{"formula": "amorphous InGaZnO4 of low density (5.53 g/cm³)", "case": "O atom (bonded to 1 Ga and 3 Zn; 3.72 Å from the defect) at an O vacancy holding two H (charge +2; as one H on metal and a hydroxyl; the missing O was bonded to 1 In and 2 Ga; nearest metals Ga at 1.7 Å, In at 2.2 Å, Ga at 2.5 Å, Zn at 3.0 Å and Ga at 3.5 Å)", "xc": "HSE06 on r²SCAN geometries", "remark": "such values missed their lab check; a learned potential made the glass", "nuclear quadrupole coupling constant C_Q of ¹⁷O [MHz]": -1.30}